{"compound": "bare W(110)", "system": "HfI4 adsorbed on a full inhibitor layer of aniline (bound by aniline → C6H6N* + ½ H2; 2.7 per nm²), less one molecule per cell,, 1.48 nm² cell", "method": "r²SCAN+rVV10", "closest approach of the molecule's I to any surface W atom [Å]": 2.78, "closest approach of the molecule's Hf to any surface W atom [Å]": 2.77, "vertical distance of the precursor's Hf above the undisturbed layer's highest heavy atom [Å]": 0.2, "sum of the Bader net atomic charges over the adsorbed molecule [e]": -0.51}
{"compound": "bare TiN(100)", "system": "inhibitor layer of phenylphosphonic acid (bound by PhPO3H2 → PC6H6O3* + ½ H2), 1.78 nm² cell", "method": "RPBE//r²SCAN+rVV10", "remark": "r2SCAN+rVV10 missed its lab check on layers' densities and losses; its electronic state is in doubt", "differential reaction energy per molecule between coverages of 0 and 0.6 nm⁻² [eV]": -1.42}